Compound & Symmetry & Case & Theory & Result \\
\hline
glaserite-type K₃LuV₂O₈ & - & electrons & r2SCAN + spin-orbit coupling & Seebeck coefficient at 300 K (doping 1e+18 per cm³) -607 μV/K; Seebeck coefficient at 300 K (doping 1e+19 per cm³) -410 μV/K; Seebeck coefficient at 300 K (doping 1e+20 per cm³) -227 μV/K; Seebeck coefficient at 300 K (doping 1e+21 per cm³) -88 μV/K \\
cubic BAs & F-43m & holes & PBEsol on HSE06 bands + spin-orbit coupling & drift mobility at 300 K 2400 cm²/(V s); weighted mobility at 300 K 990 cm²/(V s); diffusion coefficient at 300 K 62 cm²/s; momentum relaxation time at 300 K 480 fs; acoustic branches share of resistance to nearest 5 percent 50; conductivity mass at 300 K 0.35 m_e \\